Relaxed structures from a DFT study of these cases:
- a 2-atom Nb cluster on hydroxylated α-Al2O3(0001), with 15.3 bridging OH per nm²
- a single Nb adatom on hydroxylated α-Al2O3(0001), with 15.3 bridging OH per nm²
- a 3-atom Nb cluster on hydroxylated α-Al2O3(0001), with 15.3 bridging OH per nm²
- a 4-atom Nb cluster on hydroxylated α-Al2O3(0001), with 15.3 bridging OH per nm²
- a 5-atom Nb cluster on hydroxylated α-Al2O3(0001), with 15.3 bridging OH per nm²
- a 6-atom Nb cluster on hydroxylated α-Al2O3(0001), with 15.3 bridging OH per nm²

They can include metastable forms and reference structures, such as a clean host or a free molecule. Learned potentials proposed many of the starting structures, and made any amorphous part.

A slab (Al49H21Nb4O84, net moment 2 μB), relaxed in r2SCAN+rVV10 with the first 35 atoms held:
158
Lattice="12.5758 0 0 -6.2879 10.891 0 0 0 26" pbc="T T F"
Al 0.001 0 2
Al 8.085 1.556 2
Al 3.594 3.112 2
Al -0.897 4.668 2
Al 7.187 6.224 2
Al 2.696 7.78 2
Al -1.796 9.336 2
O 11.002 0.59 2.137
O 1.299 1.069 2.137
O 3.871 1.453 2.137
O 6.511 2.146 2.137
O 9.383 2.625 2.137
O -0.621 3.009 2.137
O 2.019 3.702 2.137
O 4.892 4.181 2.137
O 7.464 4.565 2.137
O -2.472 5.258 2.137
O 0.401 5.737 2.137
O 2.972 6.121 2.137
O 5.612 6.814 2.137
O -4.091 7.293 2.137
O -1.519 7.677 2.137
O 1.121 8.369 2.137
O 3.994 8.848 2.137
O 6.565 9.233 2.137
O -3.37 9.925 2.137
O -0.498 10.404 2.137
O 2.074 10.788 2.137
Al 5.39 1.038 3.002
Al 0.899 2.594 3.002
Al 8.984 4.149 3.002
Al 4.492 5.705 3.002
Al 0.001 7.261 3.002
Al -4.49 8.817 3.002
Al 3.594 10.373 3.002
Al 2.695 0.522 3.28
Al 10.782 2.074 3.282
Al 6.288 3.632 3.284
Al 1.799 5.184 3.283
Al -2.696 6.74 3.28
Al 5.391 8.298 3.282
Al 0.899 9.856 3.278
O 4.277 0.071 4.27
O 6.792 0.558 4.277
O 9.6 0.932 4.278
O -0.213 1.619 4.28
O 2.301 2.119 4.279
O 5.106 2.492 4.279
O 7.875 3.177 4.281
O 10.382 3.669 4.28
O 0.615 4.046 4.279
O 3.376 4.738 4.287
O 5.888 5.228 4.281
O 8.7 5.599 4.282
O -1.116 6.287 4.282
O 1.395 6.781 4.282
O 4.205 7.157 4.283
O 6.97 7.842 4.278
O -3.089 8.336 4.28
O -0.289 8.708 4.278
O 2.478 9.401 4.278
O 4.994 9.893 4.278
O -4.772 10.265 4.276
Al -0.897 4.662 5.149
Al 2.694 7.781 5.147
Al -1.798 9.346 5.133
Al 8.089 1.556 5.153
Al 3.596 3.116 5.167
Al 7.183 6.22 5.157
Al -6.284 10.888 5.161
Al 5.395 1.052 5.604
Al 0.905 2.59 5.615
Al 8.977 4.138 5.618
Al 4.485 5.707 5.628
Al -0.004 7.253 5.6
Al -4.492 8.818 5.603
Al 3.603 10.375 5.604
O 6.709 2.044 6.448
O -3.163 9.824 6.45
O -0.688 10.29 6.442
O 8.374 0.125 6.462
O 11.197 0.463 6.468
O 1.127 0.953 6.453
O 3.88 1.675 6.465
O 9.216 2.504 6.478
O -0.623 3.219 6.46
O 2.202 3.594 6.472
O 4.704 4.077 6.477
O 7.458 4.783 6.466
O -2.289 5.134 6.475
O 0.192 5.628 6.476
O 2.957 6.357 6.481
O 5.789 6.704 6.486
O 8.285 7.185 6.46
O -1.523 7.869 6.485
O 1.293 8.277 6.457
O 3.805 8.749 6.466
O 6.576 9.445 6.461
Al 2.713 0.544 7.381
Al 10.81 2.033 7.393
Al 6.291 3.621 7.412
Al 1.782 5.183 7.41
Al -2.729 6.717 7.381
Al 5.389 8.312 7.405
Al 0.901 9.896 7.359
Al 8.079 1.581 7.73
Al -0.944 4.618 7.716
Al 7.167 6.212 7.736
Al 2.69 7.817 7.709
Al -1.793 9.32 7.688
Al -6.225 10.874 7.747
Al 3.573 3.157 7.759
H -3.911 8.646 8.428
O 6.912 0.458 8.518
H 4.931 0.612 8.518
O 1.439 6.749 8.549
H 0.202 8.038 8.492
O -4.665 10.433 8.536
O 9.614 1.017 8.609
O -0.404 1.508 8.604
O 2.453 1.998 8.582
O 5.118 2.661 8.562
O 7.677 3.086 8.627
O 10.516 3.498 8.604
O 0.601 4.241 8.581
O 3.136 4.686 8.623
O 6.046 5.101 8.626
O 8.723 5.773 8.565
H -0.44 6.576 8.589
O 4.186 7.37 8.621
O 6.807 7.777 8.577
O -3.019 8.258 8.568
O -0.247 8.899 8.586
O 2.214 9.306 8.627
O 5.244 9.758 8.646
O -2.104 10.875 8.631
H 0.34 2.129 8.684
H 8.413 3.719 8.684
H 3.87 5.312 8.723
O -1.324 6.177 8.673
H 2.753 10.087 8.797
H 4.438 10.272 8.758
H 6.808 0.282 9.474
H 9.71 1.365 9.5
H 2.639 1.753 9.501
H 5.292 2.722 9.504
H -1.734 3.297 9.488
H 0.736 4.455 9.512
H 6.379 4.81 9.479
H 8.943 6.012 9.496
H 1.504 6.607 9.512
H 4.234 7.779 9.489
H 6.518 7.811 9.491
H -4.492 10.511 9.498
Nb -2.966 8.316 10.85
Nb -0.365 8.868 10.858
Nb -2.005 10.517 10.9
Nb -1.369 6.658 10.957

A slab (Al49H21Nb4O84), relaxed in r2SCAN+rVV10 with the first 35 atoms held:
158
Lattice="12.5758 0 0 -6.2879 10.891 0 0 0 26" pbc="T T F"
Al 0.001 0 2
Al 8.085 1.556 2
Al 3.594 3.112 2
Al -0.897 4.668 2
Al 7.187 6.224 2
Al 2.696 7.78 2
Al -1.796 9.336 2
O 11.002 0.59 2.137
O 1.299 1.069 2.137
O 3.871 1.453 2.137
O 6.511 2.146 2.137
O 9.383 2.625 2.137
O -0.621 3.009 2.137
O 2.019 3.702 2.137
O 4.892 4.181 2.137
O 7.464 4.565 2.137
O -2.472 5.258 2.137
O 0.401 5.737 2.137
O 2.972 6.121 2.137
O 5.612 6.814 2.137
O -4.091 7.293 2.137
O -1.519 7.677 2.137
O 1.121 8.369 2.137
O 3.994 8.848 2.137
O 6.565 9.233 2.137
O -3.37 9.925 2.137
O -0.498 10.404 2.137
O 2.074 10.788 2.137
Al 5.39 1.038 3.002
Al 0.899 2.594 3.002
Al 8.984 4.149 3.002
Al 4.492 5.705 3.002
Al 0.001 7.261 3.002
Al -4.49 8.817 3.002
Al 3.594 10.373 3.002
Al 2.693 0.521 3.279
Al 10.78 2.075 3.282
Al 6.29 3.631 3.283
Al 1.798 5.187 3.283
Al -2.695 6.74 3.28
Al 5.39 8.299 3.281
Al 0.902 9.855 3.28
O 4.277 0.068 4.276
O 6.789 0.558 4.279
O 9.598 0.932 4.278
O -0.217 1.624 4.278
O 2.3 2.115 4.28
O 5.105 2.487 4.284
O 7.869 3.174 4.281
O 10.382 3.671 4.28
O 0.615 4.047 4.282
O 3.379 4.733 4.282
O 5.891 5.226 4.28
O 8.7 5.598 4.277
O -1.114 6.289 4.284
O 1.398 6.782 4.279
O 4.21 7.155 4.281
O 6.97 7.845 4.276
O -3.093 8.341 4.274
O -0.284 8.713 4.278
O 2.48 9.399 4.28
O 4.991 9.894 4.275
O -4.775 10.268 4.279
Al 7.189 6.223 5.147
Al -1.798 9.337 5.126
Al 12.571 0.001 5.152
Al 8.091 1.552 5.155
Al 3.592 3.115 5.159
Al -0.898 4.665 5.159
Al 2.7 7.777 5.153
Al 5.394 1.044 5.606
Al 0.891 2.601 5.612
Al 8.981 4.142 5.614
Al 4.493 5.704 5.62
Al 0.001 7.258 5.61
Al -4.503 8.821 5.607
Al 3.596 10.371 5.615
O 8.302 7.184 6.446
O 8.363 0.118 6.463
O 11.188 0.476 6.468
O 1.104 0.965 6.451
O 3.874 1.662 6.479
O 6.697 2.028 6.47
O 9.202 2.514 6.467
O -0.623 3.238 6.468
O 2.207 3.589 6.469
O 4.708 4.067 6.474
O 7.459 4.779 6.459
O -2.289 5.144 6.472
O 0.209 5.636 6.477
O 2.973 6.342 6.468
O 5.801 6.702 6.474
O -1.532 7.896 6.458
O 1.308 8.257 6.46
O 3.812 8.741 6.471
O 6.554 9.454 6.454
O -3.173 9.835 6.46
O -0.681 10.303 6.466
Al 2.665 0.54 7.364
Al 10.79 2.071 7.4
Al 6.293 3.615 7.404
Al 1.799 5.184 7.4
Al -2.711 6.723 7.38
Al 5.392 8.297 7.408
Al 0.918 9.85 7.391
Al 12.566 0.006 7.728
Al 8.073 1.571 7.73
Al 3.576 3.133 7.741
Al -0.925 4.699 7.741
Al 7.167 6.206 7.712
Al 2.676 7.796 7.724
Al -1.783 9.343 7.664
O 6.814 7.763 8.54
H -3.902 8.622 8.492
O -0.273 8.857 8.534
O -4.724 10.435 8.519
O 6.933 0.436 8.6
H 4.87 0.636 8.588
O 9.611 1.095 8.571
O -0.415 1.531 8.622
O 2.44 1.992 8.579
O 5.114 2.631 8.575
O 7.664 3.087 8.627
O -2.047 3.561 8.608
O 0.615 4.224 8.577
O 3.166 4.65 8.634
O 6.04 5.091 8.612
O 8.709 5.783 8.564
O -1.332 6.259 8.636
O 1.541 6.672 8.603
H -0.559 6.852 8.61
O 4.206 7.33 8.59
O -2.988 8.274 8.581
O 2.274 9.319 8.621
O 5.157 9.776 8.621
H 0.336 2.147 8.652
H 8.411 3.708 8.677
H 3.917 5.267 8.678
H 3.022 9.939 8.654
O -2.144 10.868 8.693
H 7.263 0.153 9.459
H 9.773 1.324 9.487
H 2.613 1.757 9.499
H 5.272 2.861 9.492
H -1.713 3.308 9.471
H 0.802 4.432 9.492
H 6.404 4.846 9.468
H 8.795 6.054 9.496
H 1.892 6.414 9.458
H 4.318 7.605 9.501
H 6.92 7.901 9.494
H -0.151 9.048 9.477
H 5.471 9.603 9.514
H -4.534 10.485 9.476
Nb -2.54 8.187 10.754
Nb -2.055 10.517 10.896
Nb 8.092 7.712 12.051
Nb -3.989 9.912 12.147

A slab (Al49H21Nb4O84), relaxed in r2SCAN+rVV10 with the first 35 atoms held:
158
Lattice="12.5758 0 0 -6.2879 10.891 0 0 0 26" pbc="T T F"
Al 0.001 0 2
Al 8.085 1.556 2
Al 3.594 3.112 2
Al -0.897 4.668 2
Al 7.187 6.224 2
Al 2.696 7.78 2
Al -1.796 9.336 2
O 11.002 0.59 2.137
O 1.299 1.069 2.137
O 3.871 1.453 2.137
O 6.511 2.146 2.137
O 9.383 2.625 2.137
O -0.621 3.009 2.137
O 2.019 3.702 2.137
O 4.892 4.181 2.137
O 7.464 4.565 2.137
O -2.472 5.258 2.137
O 0.401 5.737 2.137
O 2.972 6.121 2.137
O 5.612 6.814 2.137
O -4.091 7.293 2.137
O -1.519 7.677 2.137
O 1.121 8.369 2.137
O 3.994 8.848 2.137
O 6.565 9.233 2.137
O -3.37 9.925 2.137
O -0.498 10.404 2.137
O 2.074 10.788 2.137
Al 5.39 1.038 3.002
Al 0.899 2.594 3.002
Al 8.984 4.149 3.002
Al 4.492 5.705 3.002
Al 0.001 7.261 3.002
Al -4.49 8.817 3.002
Al 3.594 10.373 3.002
Al 2.697 0.52 3.282
Al 10.78 2.076 3.282
Al 6.288 3.629 3.281
Al 1.796 5.186 3.28
Al -2.692 6.742 3.281
Al 5.39 8.299 3.279
Al 0.898 9.855 3.281
O 4.276 0.064 4.282
O 6.789 0.559 4.28
O 9.595 0.932 4.279
O -0.215 1.622 4.279
O 2.298 2.115 4.28
O 5.106 2.486 4.276
O 7.868 3.178 4.281
O 10.381 3.671 4.278
O 0.614 4.044 4.279
O 3.377 4.733 4.278
O 5.889 5.231 4.279
O 8.7 5.603 4.279
O -1.115 6.289 4.281
O 1.397 6.782 4.276
O 4.209 7.156 4.278
O 6.973 7.845 4.28
O -3.092 8.339 4.282
O -0.284 8.711 4.279
O 2.48 9.401 4.278
O 4.994 9.892 4.281
O -4.775 10.267 4.28
Al 7.189 6.223 5.142
Al 2.692 7.776 5.14
Al 0.002 0.004 5.151
Al 8.082 1.556 5.158
Al 3.596 3.11 5.152
Al -0.898 4.665 5.155
Al -1.791 9.336 5.157
Al 5.389 1.037 5.617
Al 0.897 2.595 5.617
Al 8.98 4.147 5.615
Al 4.487 5.698 5.609
Al -0.006 7.261 5.614
Al -4.482 8.819 5.605
Al 3.587 10.38 5.608
O 8.362 0.115 6.471
O 11.19 0.479 6.457
O 1.113 0.959 6.469
O 3.869 1.672 6.468
O 6.692 2.032 6.473
O 9.196 2.517 6.465
O -0.622 3.231 6.468
O 2.201 3.59 6.472
O 4.701 4.065 6.451
O 7.454 4.789 6.456
O -2.29 5.145 6.466
O 0.211 5.63 6.465
O 2.964 6.341 6.456
O 5.801 6.727 6.468
O 8.297 7.191 6.48
O -1.521 7.901 6.468
O 1.305 8.261 6.463
O 3.799 8.737 6.46
O 6.575 9.446 6.469
O -3.185 9.813 6.472
O -0.681 10.296 6.47
Al 5.38 8.319 7.34
Al 2.698 0.514 7.4
Al 10.779 2.072 7.396
Al 6.277 3.628 7.415
Al 1.778 5.179 7.401
Al -2.679 6.74 7.406
Al 0.903 9.851 7.401
Al 12.554 0.023 7.726
Al 8.062 1.582 7.731
Al 3.578 3.12 7.721
Al -0.928 4.683 7.729
Al 7.2 6.211 7.701
Al 2.662 7.781 7.7
Al -1.81 9.356 7.732
O 3.201 4.679 8.538
O 6.007 5.157 8.525
H 4.395 6.328 8.482
H 7.608 8.389 8.55
O 5.114 9.758 8.539
O 6.946 0.433 8.607
O 9.603 1.095 8.571
O -0.431 1.532 8.631
O 2.447 1.994 8.614
O 5.107 2.672 8.594
O 7.647 3.098 8.623
O 10.52 3.551 8.606
O 0.603 4.223 8.597
O 8.721 5.762 8.561
O -1.317 6.211 8.623
O 1.548 6.67 8.599
O 4.245 7.294 8.596
O -2.953 8.23 8.603
O -0.267 8.878 8.571
O 2.313 9.292 8.644
H 3.046 9.933 8.622
O -4.775 10.427 8.575
O -2.219 10.874 8.631
H 4.816 0.604 8.67
H 0.318 2.151 8.681
H 8.382 3.73 8.681
H -0.561 6.821 8.653
O 6.846 7.776 8.68
H 7.29 0.187 9.469
H 9.774 1.346 9.479
H 2.82 1.719 9.456
H 5.28 2.958 9.495
H -1.692 3.295 9.456
H 0.72 4.523 9.502
H 3.137 4.815 9.501
H 5.982 5.109 9.495
H 8.836 5.921 9.502
H 1.821 6.499 9.517
H -2.646 7.96 9.474
H -0.107 9.089 9.49
H 5.293 9.568 9.484
H -4.642 10.687 9.488
Nb 4.332 7.564 10.81
Nb 6.681 7.895 10.883
Nb 3.781 5.604 12.052
Nb 5.974 6.01 12.175

A slab (Al49H21Nb4O84), relaxed in r2SCAN+rVV10 with the first 35 atoms held:
158
Lattice="12.5758 0 0 -6.2879 10.891 0 0 0 26" pbc="T T F"
Al 0.001 0 2
Al 8.085 1.556 2
Al 3.594 3.112 2
Al -0.897 4.668 2
Al 7.187 6.224 2
Al 2.696 7.78 2
Al -1.796 9.336 2
O 11.002 0.59 2.137
O 1.299 1.069 2.137
O 3.871 1.453 2.137
O 6.511 2.146 2.137
O 9.383 2.625 2.137
O -0.621 3.009 2.137
O 2.019 3.702 2.137
O 4.892 4.181 2.137
O 7.464 4.565 2.137
O -2.472 5.258 2.137
O 0.401 5.737 2.137
O 2.972 6.121 2.137
O 5.612 6.814 2.137
O -4.091 7.293 2.137
O -1.519 7.677 2.137
O 1.121 8.369 2.137
O 3.994 8.848 2.137
O 6.565 9.233 2.137
O -3.37 9.925 2.137
O -0.498 10.404 2.137
O 2.074 10.788 2.137
Al 5.39 1.038 3.002
Al 0.899 2.594 3.002
Al 8.984 4.149 3.002
Al 4.492 5.705 3.002
Al 0.001 7.261 3.002
Al -4.49 8.817 3.002
Al 3.594 10.373 3.002
Al 2.694 0.517 3.28
Al 10.78 2.074 3.281
Al 6.291 3.633 3.281
Al 1.797 5.188 3.28
Al -2.694 6.744 3.282
Al 5.392 8.298 3.283
Al 0.898 9.853 3.279
O 4.271 0.07 4.274
O 6.789 0.562 4.273
O 9.595 0.93 4.278
O -0.217 1.623 4.28
O 2.298 2.114 4.283
O 5.103 2.489 4.284
O 7.868 3.178 4.28
O 10.385 3.67 4.279
O 0.616 4.043 4.281
O 3.381 4.731 4.284
O 5.894 5.227 4.282
O 8.703 5.601 4.277
O -1.109 6.285 4.279
O 1.402 6.778 4.276
O 4.211 7.155 4.281
O 6.969 7.848 4.282
O -3.096 8.343 4.276
O -0.283 8.714 4.278
O 2.481 9.398 4.28
O 4.99 9.892 4.28
O -4.778 10.272 4.282
Al 8.085 1.554 5.146
Al 2.699 7.772 5.149
Al 3.59 3.112 5.151
Al -0.896 4.667 5.154
Al 7.196 6.229 5.157
Al -1.803 9.338 5.151
Al 6.284 10.889 5.153
Al 5.384 1.046 5.595
Al 0.894 2.599 5.607
Al 8.991 4.155 5.61
Al 4.502 5.704 5.616
Al -0.005 7.256 5.614
Al -4.492 8.822 5.624
Al 3.588 10.367 5.613
O -1.531 7.896 6.437
O 1.321 8.247 6.448
O -0.702 10.323 6.441
O 8.348 0.108 6.465
O 11.181 0.48 6.462
O 1.093 0.976 6.47
O 3.875 1.657 6.49
O 6.699 2.028 6.47
O 9.202 2.51 6.451
O -0.615 3.232 6.477
O 2.212 3.587 6.469
O 4.727 4.059 6.472
O 7.477 4.793 6.461
O -2.279 5.15 6.464
O 0.232 5.623 6.475
O 2.983 6.339 6.465
O 5.798 6.699 6.477
O 8.297 7.187 6.463
O 3.805 8.744 6.48
O 6.563 9.462 6.476
O -3.188 9.83 6.478
Al 0.857 9.831 7.339
Al 2.641 0.513 7.395
Al 10.769 2.075 7.388
Al 6.334 3.633 7.375
Al 1.827 5.182 7.386
Al -2.692 6.75 7.408
Al 5.392 8.297 7.41
Al 12.531 0.023 7.729
Al 8.107 1.559 7.716
Al 3.622 3.114 7.716
Al -0.91 4.7 7.723
Al 7.17 6.248 7.735
Al 2.672 7.799 7.724
Al -1.766 9.326 7.728
O 9.621 1.084 8.547
O -0.236 8.946 8.526
H 4.613 0.776 8.552
O -0.477 1.536 8.642
O 2.542 1.994 8.649
O 5.168 2.579 8.584
O 7.685 3.089 8.598
O -2.06 3.572 8.578
H 8.437 3.703 8.649
O 0.636 4.163 8.612
O 3.198 4.628 8.615
O 6.045 5.086 8.603
O 8.707 5.783 8.583
O -1.307 6.214 8.617
O 1.561 6.648 8.608
O 4.204 7.331 8.583
O 6.757 7.764 8.633
O -2.952 8.245 8.569
O 2.25 9.343 8.641
O 5.123 9.784 8.612
O -4.8 10.484 8.605
O 7.008 0.457 8.68
H 0.121 2.288 8.701
H 3.933 5.262 8.664
H -0.607 6.887 8.694
H 7.512 8.373 8.69
H 3.009 9.956 8.683
O -2.233 10.879 8.675
H 6.25 1.044 8.819
H 1.754 2.52 8.817
H 6.422 4.828 9.448
H 9.75 1.227 9.485
H 5.239 2.886 9.494
H -1.825 3.339 9.478
H 0.739 4.548 9.487
H 8.884 6.066 9.483
H 1.915 6.422 9.473
H 4.363 7.567 9.498
H -2.681 8.093 9.496
H 5.477 9.536 9.47
H -4.673 10.861 9.48
Nb 0.519 9.678 10.334
Nb -1.739 10.748 10.945
Nb -1.683 8.546 11.872
H 1.709 9.62 11.879
Nb -0.044 9.862 12.827

A slab (Al49H21Nb4O84, net moment 2 μB), relaxed in PBEsol with the first 35 atoms held:
158
Lattice="12.5758 0 0 -6.2879 10.891 0 0 0 26" pbc="T T F"
Al 0.001 0 2
Al 8.085 1.556 2
Al 3.594 3.112 2
Al -0.897 4.668 2
Al 7.187 6.224 2
Al 2.696 7.78 2
Al -1.796 9.336 2
O 11.002 0.59 2.137
O 1.299 1.069 2.137
O 3.871 1.453 2.137
O 6.511 2.146 2.137
O 9.383 2.625 2.137
O -0.621 3.009 2.137
O 2.019 3.702 2.137
O 4.892 4.181 2.137
O 7.464 4.565 2.137
O -2.472 5.258 2.137
O 0.401 5.737 2.137
O 2.972 6.121 2.137
O 5.612 6.814 2.137
O -4.091 7.293 2.137
O -1.519 7.677 2.137
O 1.121 8.369 2.137
O 3.994 8.848 2.137
O 6.565 9.233 2.137
O -3.37 9.925 2.137
O -0.498 10.404 2.137
O 2.074 10.788 2.137
Al 5.39 1.038 3.002
Al 0.899 2.594 3.002
Al 8.984 4.149 3.002
Al 4.492 5.705 3.002
Al 0.001 7.261 3.002
Al -4.49 8.817 3.002
Al 3.594 10.373 3.002
Al 2.695 0.522 3.291
Al 10.782 2.074 3.294
Al 6.288 3.632 3.296
Al 1.799 5.184 3.295
Al -2.697 6.74 3.291
Al 5.391 8.298 3.294
Al 0.899 9.856 3.289
O 4.276 0.074 4.279
O 6.791 0.556 4.287
O 9.602 0.932 4.288
O -0.213 1.621 4.291
O 2.3 2.117 4.29
O 5.109 2.493 4.288
O 7.874 3.179 4.292
O 10.381 3.666 4.29
O 0.617 4.045 4.289
O 3.373 4.741 4.299
O 5.886 5.226 4.291
O 8.702 5.599 4.292
O -1.118 6.288 4.29
O 1.393 6.779 4.292
O 4.206 7.157 4.294
O 6.968 7.844 4.288
O -3.091 8.333 4.288
O -0.287 8.707 4.286
O 2.477 9.405 4.287
O 4.993 9.891 4.287
O -4.77 10.265 4.286
Al -1.798 9.346 5.144
Al 8.09 1.556 5.168
Al 3.597 3.117 5.182
Al -0.896 4.661 5.159
Al 7.181 6.22 5.17
Al 2.692 7.783 5.16
Al -6.283 10.887 5.176
Al 5.396 1.053 5.617
Al 0.907 2.587 5.627
Al 8.976 4.136 5.63
Al 4.481 5.709 5.642
Al -0.006 7.253 5.612
Al -4.491 8.819 5.615
Al 3.604 10.377 5.616
O 8.375 0.129 6.482
O 11.2 0.46 6.487
O 1.131 0.95 6.474
O 3.882 1.678 6.483
O 6.711 2.046 6.467
O 9.219 2.503 6.501
O -0.623 3.218 6.478
O 2.199 3.594 6.495
O 4.702 4.078 6.496
O 7.458 4.785 6.484
O -2.29 5.133 6.492
O 0.19 5.627 6.495
O 2.951 6.36 6.505
O 5.785 6.705 6.506
O 8.281 7.184 6.477
O -1.527 7.868 6.499
O 1.293 8.281 6.471
O 3.805 8.75 6.481
O 6.577 9.445 6.481
O -3.159 9.825 6.465
O -0.686 10.287 6.456
Al 2.72 0.544 7.401
Al 10.817 2.027 7.413
Al 6.29 3.623 7.433
Al 1.777 5.184 7.435
Al -2.735 6.717 7.4
Al 5.385 8.314 7.428
Al 0.902 9.901 7.38
Al -0.95 4.614 7.739
Al 2.686 7.826 7.733
Al -1.787 9.315 7.712
Al 8.077 1.584 7.761
Al 3.568 3.161 7.791
Al 7.166 6.213 7.764
Al -6.214 10.869 7.781
H -3.924 8.701 8.45
O 6.895 0.461 8.548
H 4.971 0.624 8.535
H 0.247 8.015 8.5
O 9.62 0.987 8.639
O -0.394 1.512 8.636
O 2.447 1.992 8.618
O 5.12 2.653 8.585
O 10.507 3.489 8.638
O 0.597 4.234 8.616
O 8.725 5.763 8.6
H -0.418 6.581 8.59
O 1.401 6.77 8.575
O 6.805 7.785 8.606
O -3.033 8.259 8.59
O -0.234 8.884 8.604
O -4.644 10.408 8.565
H 0.365 2.139 8.701
O 7.683 3.097 8.661
H 8.43 3.742 8.7
O 3.132 4.7 8.654
O 6.038 5.1 8.659
H 3.874 5.34 8.746
O -1.323 6.187 8.698
O 4.181 7.367 8.657
O 2.217 9.32 8.659
O 5.233 9.761 8.679
H 4.424 10.307 8.749
O -2.083 10.882 8.657
H 2.756 10.127 8.799
H 6.757 0.256 9.512
H 9.735 1.358 9.53
H 2.671 1.715 9.535
H 5.291 2.736 9.537
H -1.698 3.287 9.516
H 0.715 4.504 9.549
H 6.419 4.779 9.494
H 8.971 6.041 9.533
H 4.221 7.838 9.506
H 6.499 7.804 9.524
H -4.421 10.486 9.535
H 1.411 6.653 9.562
Nb -2.956 8.307 10.829
Nb -0.361 8.858 10.829
Nb -1.35 6.651 10.926
Nb -2.009 10.507 10.875

A slab (Al49H21Nb4O84, net moment 2 μB), relaxed in rev-vdW-DF2 with the first 35 atoms held:
158
Lattice="12.5758 0 0 -6.2879 10.891 0 0 0 26" pbc="T T F"
Al 0.001 0 2
Al 8.085 1.556 2
Al 3.594 3.112 2
Al -0.897 4.668 2
Al 7.187 6.224 2
Al 2.696 7.78 2
Al -1.796 9.336 2
O 11.002 0.59 2.137
O 1.299 1.069 2.137
O 3.871 1.453 2.137
O 6.511 2.146 2.137
O 9.383 2.625 2.137
O -0.621 3.009 2.137
O 2.019 3.702 2.137
O 4.892 4.181 2.137
O 7.464 4.565 2.137
O -2.472 5.258 2.137
O 0.401 5.737 2.137
O 2.972 6.121 2.137
O 5.612 6.814 2.137
O -4.091 7.293 2.137
O -1.519 7.677 2.137
O 1.121 8.369 2.137
O 3.994 8.848 2.137
O 6.565 9.233 2.137
O -3.37 9.925 2.137
O -0.498 10.404 2.137
O 2.074 10.788 2.137
Al 5.39 1.038 3.002
Al 0.899 2.594 3.002
Al 8.984 4.149 3.002
Al 4.492 5.705 3.002
Al 0.001 7.261 3.002
Al -4.49 8.817 3.002
Al 3.594 10.373 3.002
Al 2.694 0.522 3.299
Al 10.782 2.074 3.301
Al 6.289 3.632 3.304
Al 1.799 5.184 3.302
Al -2.697 6.74 3.3
Al 5.391 8.298 3.302
Al 0.899 9.856 3.297
O 4.275 0.072 4.289
O 6.792 0.556 4.297
O 9.601 0.933 4.298
O -0.215 1.62 4.3
O 2.302 2.117 4.299
O 5.108 2.494 4.298
O 7.873 3.177 4.301
O 10.382 3.666 4.299
O 0.616 4.047 4.299
O 3.374 4.739 4.307
O 5.888 5.226 4.301
O 8.701 5.6 4.302
O -1.118 6.288 4.301
O 1.395 6.779 4.302
O 4.207 7.159 4.303
O 6.968 7.843 4.298
O -3.089 8.333 4.299
O -0.287 8.709 4.297
O 2.476 9.403 4.298
O 4.994 9.891 4.297
O -4.771 10.266 4.296
Al 8.089 1.555 5.182
Al 3.597 3.116 5.195
Al -0.897 4.662 5.175
Al 7.182 6.22 5.184
Al 2.693 7.781 5.174
Al -1.798 9.346 5.159
Al -6.283 10.888 5.189
Al 5.395 1.053 5.633
Al 0.906 2.589 5.643
Al 8.976 4.137 5.647
Al -0.006 7.253 5.629
Al -4.492 8.818 5.632
Al 3.604 10.376 5.633
Al 4.484 5.708 5.657
O 8.375 0.124 6.503
O 11.197 0.463 6.508
O 1.131 0.953 6.492
O 3.88 1.675 6.504
O 6.709 2.045 6.488
O 9.219 2.504 6.52
O -0.624 3.217 6.498
O 2.201 3.595 6.511
O 4.705 4.078 6.516
O 7.457 4.782 6.505
O -2.291 5.136 6.512
O 0.194 5.628 6.515
O 2.954 6.357 6.521
O 5.787 6.707 6.525
O 8.286 7.184 6.499
O -1.525 7.868 6.524
O 1.291 8.279 6.496
O 3.806 8.75 6.505
O 6.575 9.444 6.5
O -3.164 9.825 6.488
O -0.686 10.289 6.48
Al 2.717 0.544 7.429
Al 10.814 2.031 7.442
Al -2.73 6.717 7.429
Al 0.9 9.898 7.407
Al 6.29 3.621 7.461
Al 1.781 5.182 7.456
Al 5.388 8.313 7.454
Al -1.793 9.318 7.739
Al 8.079 1.583 7.785
Al 3.571 3.16 7.814
Al -0.947 4.616 7.766
Al 7.166 6.211 7.789
Al 2.689 7.821 7.758
Al -6.221 10.873 7.802
H -3.924 8.666 8.491
O 6.897 0.463 8.579
H 4.958 0.617 8.579
O 2.444 1.998 8.645
O 5.12 2.65 8.618
O 0.602 4.228 8.638
O 8.724 5.761 8.626
H -0.423 6.579 8.648
O 1.42 6.757 8.609
O 6.813 7.785 8.635
H 0.216 8.024 8.554
O -3.025 8.258 8.63
O -4.656 10.416 8.594
O 9.616 0.999 8.675
O -0.396 1.513 8.666
H 0.356 2.142 8.743
O 7.682 3.094 8.69
O 10.504 3.498 8.664
H 8.426 3.736 8.745
O 3.137 4.696 8.685
O 6.032 5.105 8.687
O -1.321 6.18 8.736
O 4.184 7.361 8.683
O -0.249 8.893 8.651
O 2.215 9.312 8.689
O 5.24 9.759 8.711
O -2.093 10.879 8.694
H 3.881 5.329 8.784
H 4.431 10.29 8.823
H 2.76 10.105 8.85
H 6.81 0.272 9.546
H 6.377 4.807 9.545
H 9.721 1.365 9.57
H 2.646 1.752 9.573
H 5.289 2.721 9.572
H -1.74 3.313 9.561
H 0.733 4.453 9.58
H 8.945 6.016 9.566
H 1.493 6.617 9.584
H 4.231 7.788 9.554
H 6.524 7.815 9.559
H -4.476 10.509 9.565
Nb -2.98 8.313 10.91
Nb -0.366 8.86 10.917
Nb -1.365 6.64 11.017
Nb -2.021 10.526 10.957
